{"formula": "reaction Ru(acac)2(CO)2* + H* → Ru(acac)(CO)2* + Hacac* on Ru(10-11)", "case": "Hacac: acetylacetone (enol), acac: acetylacetonate", "xc": "optB88-vdW//rev-vdW-DF2", "remark": "this method puts whole depositions too far uphill", "reaction energy relative to isolated adsorbed species, without coadsorbate interactions [eV]": -0.44}
{"formula": "amorphous indium gallium zinc oxide with an atomic ratio of In:Ga:Zn = 1:4:1", "case": "Ga atom (neighbours O at 1.81, 1.83 and 1.91 Å; H at 1.58 Å; nearest metal Ga at 3.02 Å; 1.58 Å from the defect) at an O vacancy holding one H (charge -1; as H on metal; the missing O was bonded to 1 In, 2 Ga and 1 Zn; nearest metals Ga at 1.7 Å, Zn at 2.1 Å, In at 2.3 Å, Ga at 2.6 Å and Ga at 3.4 Å)", "xc": "r²SCAN", "remark": "such values missed their lab check; a learned potential made the glass; metals trap two of the electrons, and in HSE06 such forms are almost never as stable as charge +1; includes a lasting rearrangement of the glass", "⁷¹Ga C_Q [MHz]": 13.7, "EFG asymmetry parameter η": 0.76}
{"formula": "rutile (TiO2)", "case": "aluminum-hydrogen pair (Al_{Ti}–H_{i}), charge +1, spin 1/2, about C1 symmetry, nucleus: O with 3 Ti at 1.95 to 2.00 Å, 2.77 Å from the atom with the most spin", "xc": "HSE06", "Np↑ − Np↓ in the atom's PAW sphere [electrons]": 0.020}
{"formula": "amorphous-phase SiO2, θ(F) = 4.1 nm⁻²", "case": "ligand transfer F* + Ga(CH3)3 → CH3* + GaF(CH3)2, which hands CH3 to a top Si atom (originally bonded to 3 O and 1 F), surface area of 1.45 nm² per cell", "xc": "transition-state theory on RPBE//r²SCAN+rVV10", "remark": "r2SCAN+rVV10 missed its lab check on barriers; one patch of a glass that a learned potential made; the surface is metastable, as it has a lower form", "log10 of the reaction rate per free site (s⁻¹) from the gas at 1 Torr and 150 °C": -21.8, "log10 of the reaction rate per free site (s⁻¹) from the gas at 1 Torr and 250 °C": -17.8, "log10 of the reaction rate per free site (s⁻¹) from the gas at 1 Torr and 350 °C": -15.1}
{"formula": "amorphous HfO2 on amorphous InGa3Zn2O8", "case": "Ga atom (bonded to 2 O at 1.83 to 1.85 Å and 2 N at 1.87 to 1.99 Å; bonded to the added N; 1.0 Å into the amorphous InGa3Zn2O8 from the interface) at an O vacancy with 2 N in place of 2 O beside it (charge 0; 0.2 Å into the amorphous InGa3Zn2O8 from the interface) in a stack", "xc": "HSE06 ΔSCF", "remark": "atoms' shifts narrowly missed their lab check; one small model of the interface; includes a wider rearrangement of the stack; atoms move off their sites", "Ga 2p core-electron binding energy shift (ΔCEBE), zeroed at the interior average of the amorphous InGa3Zn2O8 film without the defect [eV]": -1.19}
{"formula": "In2O3 in the amorphous state", "case": "12 non-hydroxyl O atoms (those within 4 Å of the defect) at interstitial H (charge -1; as a hydroxyl; nearest metals In at 2.4 Å, In at 2.5 Å, In at 2.7 Å, In at 2.9 Å and In at 2.9 Å)", "xc": "r²SCAN", "remark": "not checked against measurements; a learned potential made the glass; it may ionize in a larger cell; metals trap two of the electrons, and in HSE06 such forms are almost never as stable as charge +1; includes a lasting rearrangement of the glass; without the cell's charged background, about 0.2 eV higher per unit of positive charge", "mean O 1s binding energy shift in the initial-state approximation, relative to the same atoms without the defect [eV]": 0.03}
{"formula": "hydroxylated (001) surface of monoclinic ZrO2 with 7.5 bridging OH groups per nm²", "case": "C atom (in C3H9Si; bonded to 3 H and Si; one of 3 alike) of reacted SiMe3Cl (split into C3H9Si (on O) and Cl (on Zr)), surface concentration Γ = 0.93 nm⁻²", "xc": "PBEsol ΔSCF on r²SCAN+rVV10 geometries", "remark": "its lab check passed, but had no case like this; other products may be lower", "C 1s binding energy (referenced to the vacuum level of the adsorbate-free surface, calibrated to one measured line) [eV]": 288.77}
{"formula": "the reaction Ir(MeCp)(chd)* → Ir(cyclo[CH2CHCHCHCHCH])(MeCp)* + H* on Ir(211) precovered with 5.5 H per nm²", "case": "1.82 nm² cell, chd: 1,3-cyclohexadiene", "xc": "RPBE//rev-vdW-DF2", "remark": "the clean surface's value is doubtful; it binds differently on the clean surface", "transition-state destabilisation relative to the clean surface, both energies referenced to the gas (positive = less stable) [eV]": 1.15}
{"formula": "dissociation of adsorbed CH3CHCHC into adsorbed CH2CHCHC and H on Ni/Si-terminated NiSi(010) (b < a < c setting)", "xc": "harmonic transition-state theory on RPBE//rev-vdW-DF2", "log10(kf/s⁻¹) at 200 °C": 2.8, "log10(kf/s⁻¹) at 300 °C": 4.6, "log10(kf/s⁻¹) at 400 °C": 5.9, "log10 of the reverse rate constant in s⁻¹ at 300 °C, per site at unit coverages": 5.4}
{"formula": "an extra O atom in amorphous Hf41Si11N48", "case": "mean over cells, without zero-point energy", "xc": "RPBE on rescaled r²SCAN geometries", "remark": "not checked against measurements; an unconverged hop may be higher; the glass itself settled at a saddle, which makes this unsure; for H in metallic glasses such barriers are mostly above the measured ones; a learned potential made the glass", "per-atom permeation barrier with respect to gaseous triplet O2 [eV]": -2.06}
{"formula": "bare C54-TiSi2(001)", "case": "Cl atom (bonded to Ti of the surface) of reacted WCl5 (split into Cl4W (on Si and Ti) and Cl (on Ti)), coverage 0.64 per nm²", "xc": "PBEsol ΔSCF on r²SCAN+rVV10 geometries", "remark": "not checked against measurements; the thin slab distorts; the surface is metastable, as it has a lower form; other products may be lower", "Cl 2p3/2 binding energy shift relative to Cl bonded to H in gas-phase HCl (work function of the adsorbate-free surface added) [eV]": -5.41}
{"formula": "Ag", "sg": "Fm-3m, No. 225", "case": "free-standing 0.71 nm thick (111) film, 3 atomic planes, ordered array of 6.9 N adatoms per nm² on the upper surface, at 300 K, current flow in the [1-21] direction", "xc": "r²SCAN", "remark": "not checked against measurements; magnetic here, unlike the bulk, perhaps spuriously; the adsorbed layer is unstable against desorbing as molecules", "G_ball/W [G₀/nm]": 4.07, "Sharvin conductance per unit area [×10¹⁵ S/m²]": 0.443, "ballistic G/A as a fraction of the bulk value": 0.510, "relative conductivity σ/σ_bulk (constant-τ approximation, same τ for both)": 0.263, "fraction of the ballistic conductance carried by the more conductive spin channel [%]": 61, "ballistic conductance relative to the clean film along the same crystal direction": 0.487}
{"formula": "gas-phase dissociative ionization e⁻ + Ti(GeH3)(NMe2)3 → Ti(NMe2)3⁺ + GeH3 + 2 e⁻", "xc": "r²SCAN-D4//ωB97X-D3(BJ)", "remark": "not checked against measurements", "thermochemical threshold at 0 K [eV]": 7.95}
{"formula": "aqueous-phase hydrolysis of the Sn-O linkage by water in the Sn(OH)-OSnOH cluster representing SnO", "case": "extra explicit H2O: 3, medium: pure water, reaction: hydrolysis", "xc": "ωB97M-V/C-PCM//B3LYP-D4", "remark": "this method missed its lab check; the change with temperature is unreliable; rough, as its top isn't a saddle; the metal has fewer neighbors than in many solids, so may react far more easily than its film; the metal may hold too few waters; ωB97M-V's barriers on metals are below measured ones; forms with a further bridge, which can be much lower, were left out", "log10 of the per-bond transition state theory rate in s⁻¹ at 80 °C in pure H2O": 9.8, "log10 of the per-bond transition state theory rate in s⁻¹ at 160 °C in pure H2O": 10.6}
{"formula": "bare Co(0001)", "case": "C atom (bonded to 2 H, N and C) of intact adsorbed BuNH2, coverage 1.19 per nm²", "xc": "PBEsol ΔSCF on r²SCAN+rVV10 geometries", "remark": "its lab check passed, but had no case like this; the hole is probably overscreened in this small cell", "C 1s core-level binding energy relative to EF (calibrated against one experimental peak) [eV]": 285.89}
{"formula": "an interstitial O2 molecule in amorphous In-Ga-Zn oxide (In:Ga:Zn = 1:2:1)", "case": "mean over sites beside voids", "xc": "r²SCAN", "remark": "a learned potential made the glass; not checked against measurements; it may sooner change its charge at most sites; a lower hop is often missed; one hop doesn't show how mobile it is; the sites that gave a value needn't be typical", "lowest Em (single O2 hop, q = 0) [eV]": 2.04}
{"formula": "Ti vacancy in a stack of monoclinic HfO2(010) between TiN(001) electrodes with 7.5 more O per nm²", "case": "in the interfacial atomic layer of the electrode at interface 1, 5 N and 1 O nearest neighbours, areal density 9.4×10¹³ cm⁻²", "xc": "LAK", "remark": "one site in one model; includes another atom's leaving its site; includes a wider rearrangement of the stack; another form of the defect shifts it differently; only its sign was checked against measurements", "change in n-type Schottky barrier height, ΔSBH_n (positive with rising EWF) [eV]": -0.12}
{"formula": "a 6-atom Sn cluster on bare RuO2(110)", "case": "lowest flat-lying form", "xc": "PBEsol", "remark": "the slab's magnetism may be an artefact; the flat form isn't level", "shortest Sn-Sn bond length in the cluster [Å]": 3.01, "d_min to surface O [Å]": 2.05, "Bader net charge on the supported cluster (positive = electron-deficient) [e]": 3.73, "cluster net spin magnetic moment from Hirshfeld analysis [μ_B]": 0.0, "adhesion energy from a single-point free-cluster reference at the supported geometry (positive if bound) [eV]": 10.06}
{"formula": "*CHCHCCHCH → *CHCHCCHC + *H over Rh(100)", "xc": "rev-vdW-DF2", "C–H distance in the transition state, breaking bond [Å]": 1.59, "modulus of the imaginary harmonic frequency of the transition structure on a rigid slab [1/cm]": 772, "Q_ads^TS (Bader, net) [e]": -0.64, "E_ZPE(TS) − E_ZPE(IS) [eV]": -0.14}
{"formula": "HF adsorbed on Si-terminated ZrSi2(021) (axes c < a < b)", "xc": "detailed balance with unit sticking on optB88-vdW//rev-vdW-DF2", "remark": "the same calculation in rev-vdW-DF2 missed its lab check on binding energies", "lg(k_des/s⁻¹) at T = 200 °C": 10.2, "lg(k_des/s⁻¹) at T = 300 °C": 11.0, "lg(k_des/s⁻¹) at T = 400 °C": 11.6}
{"formula": "4H-SiC", "sg": "P63mc", "case": "interstitial H next to interstitial O, net spin 1 μB at charge 0 and 0 μB at charge -1, in a metastable form at charge 0", "xc": "DD-r²SCAN", "remark": "one charge is never the lowest (negative U)", "total mass-weighted distortion ΔQ (0/-1) [amu^½ Å]": 0.80, "peak atomic displacement for the 0/-1 charge-state pair [Å]": 0.25}
{"formula": "cuprite Cu2O", "case": "magnesium atom occupying a copper lattice site, net magnetization 1 μB (q = 0), 0 μB (q = -1), metastable geometry for q = -1", "xc": "HSE06", "remark": "it has rearranged away from the named sites; one charge would lose its carrier to a band", "acceptor ionization energy (0/-) [eV]": 2.12, "trap depth Ec − Et (0/-) [eV]": -0.09}
{"formula": "alpha-Al2O3", "sg": "R-3c", "case": "interstitial Rh, charge 0, spin 1/2, about C1 symmetry, nucleus: O with 4 Al at 1.89 to 2.01 Å and 1 Rh at 2.41 Å, 2.41 Å from the atom with the most spin", "xc": "r²SCAN on HSE06 geometries", "remark": "in a test radical the isotropic part was over 25% off the all-electron value", "Fermi contact hyperfine coupling a_iso of ¹⁷O [MHz]": -46.3, "anisotropic ¹⁷O hyperfine coupling constant b (A∥ = a + 2b) [MHz]": -7.87}
{"formula": "Sb_Sc in ScSi(010) (Sc termination, depth 2.6 Å)", "case": "c shortest, b longest axis (c < a < b)", "xc": "r²SCAN+rVV10 on rescaled rev-vdW-DF2 geometries", "remark": "the same calculation in rev-vdW-DF2 missed its lab check on pure metals", "formation energy of substitutional Sb at the Sc site relative to SbH3(g) − 3/2 H2(g) and Sc(s) [eV]": 1.96, "solute segregation energy (zero at the corresponding site 4.8 Å deep, negative where this site is more stable) [eV]": -0.25}
{"formula": "amorphous In-Ga-O with In:Ga = 2:1", "case": "O atom (bonded to 3 In; to 2 In and 1 Ga without the defect; 3.82 Å from the defect) at an O vacancy holding one H (charge -1; as H on metal; the missing O was bonded to 2 In and 2 Ga; nearest metals In at 1.6 Å, In at 2.0 Å, Ga at 2.2 Å, Ga at 3.0 Å and Ga at 3.3 Å)", "xc": "HSE06 on r²SCAN geometries", "remark": "such values missed their lab check; a learned potential made the glass; it may ionize in a larger cell; metals trap two of the electrons, and in HSE06 such forms are almost never as stable as charge +1; includes a lasting rearrangement of the glass", "nuclear quadrupole coupling constant C_Q of ¹⁷O [MHz]": -3.00}
{"formula": "aqueous conversion of [Cu(C6H5N3)2(H2O)4]²⁺ (octahedral, doublet, ligand bound by 2 ring N, protonated at ring N ×2) to [Cu(C6H5N3)2(H2O)2]²⁺ (square planar, doublet, ligand bound by 2 ring N, protonated at ring N ×2)", "case": "balanced by liquid water; ligand, in any protonation state: benzotriazole", "xc": "r²SCAN-D4/SMD//B3LYP-D4 with no outer waters", "remark": "not checked against measurements", "change in standard Gibbs free energy at 25 °C [kJ/mol]": 17.5}
{"formula": "TS3 of Si-Sn bond oxidation by aqueous H2O2 in the SiH2(OH)-SnH3 model cluster of SiGeSn", "case": "3 further explicit waters, etchant at 1 mol/L, multistep oxidation; at this point: Sn-O forms, Si-Sn breaks, O-O breaks and H transfer", "xc": "B3LYP-D4/C-PCM", "silicon–tin separation along the bond to the leaving group [Å]": 2.711, "imag. freq. (abs. value) [1/cm]": 272}
{"formula": "Co_2 on Ge(100)-(2×1) fully terminated by H at one H per dimer atom", "case": "lowest-energy structure found, surface reactions included", "xc": "rev-vdW-DF2", "remark": "the same calculation in r2SCAN+rVV10 missed its lab check; it reacts with the surface, and a lower structure may well be missing", "E_form per atom (vs. bulk metal) [eV]": 1.67, "binding energy per atom relative to free atoms (positive = bound) [eV]": 3.50}
{"formula": "amorphous indium gallium zinc oxide with an atomic ratio of In:Ga:Zn = 1:1:4", "case": "O atom (of a hydroxyl; neighbours Ga at 1.92 Å (which has 5 O), Zn at 2.00 Å (4 O), In at 2.35 Å (6 O); H at 1.008 Å; 1.01 Å from the defect) at interstitial H (charge +1; as a hydroxyl; nearest metals Zn at 2.4 Å, Ga at 2.4 Å, Zn at 2.6 Å, In at 2.7 Å and Ga at 2.8 Å), broadened by 1 eV, energy scale aligned to the experimental peak of ZnO", "xc": "LAK with a full core hole on r²SCAN geometries", "remark": "not checked against measurements; a learned potential made the glass; includes a lasting rearrangement of the glass", "oxygen K-edge photoabsorption cross section at peak 1 of 3 [Mb]": 0.99, "O K-edge absorption cross section at the 2nd of 3 peaks [Mb]": 1.43, "absolute height of the 3rd of 3 oxygen K-edge absorption peaks [Mb]": 0.41}
{"formula": "amorphous Ti47N33O20 with one Ti atom replaced by Ru", "case": "mean of the per-site values", "xc": "r²SCAN", "remark": "not checked against measurements; a learned potential made the glass; sites were chosen for an easy hop of the host's atom", "impurity–vacancy binding energy with a neighboring V_Ti (positive values mean attraction) [eV]": -0.25, "relative activation energy for vacancy hopping vs Ti (barrier difference less binding) [eV]": 0.16}
{"formula": "the reaction CHCC* → CH* + C2* on Si/Ti-terminated Ti5Si3(0001)", "xc": "rev-vdW-DF2", "remark": "the program warned about an electronic state", "transition-state C–C bond length for the bond being broken [Å]": 2.39, "modulus of the imaginary harmonic frequency of the transition structure on a rigid slab [1/cm]": 186, "Q_ads^TS (Bader, net) [e]": -2.97, "E_ZPE(TS) − E_ZPE(IS) [eV]": -0.05}
{"formula": "amorphous Ni50Zr50 with one Ni atom replaced by In", "case": "mean of the per-site values", "xc": "r²SCAN", "remark": "a learned potential made the glass", "QB(In) [e]": -1.16, "QTAIM atomic volume of In [Å^3]": 24.8, "magnetic moment of In [μ_B]": 0, "distance from In to its nearest neighbor [Å]": 2.64}